We ran rev-vdW-DF2 on the reaction of MoBr4 vapor with 2 equiv of H2 gas yielding solid molybdenum and 4 equiv of HBr gas (remark: this method missed its lab check, putting depositions too far uphill) and found that its reaction energy without zero-point or thermal corrections is 0.82 eV, its reaction free energy at 200 °C with each gas at 1 bar is 0.17 eV, its reaction free energy at 300 °C with each gas at 1 bar is 0.04 eV and its reaction free energy at 400 °C with each gas at 1 bar is -0.08 eV.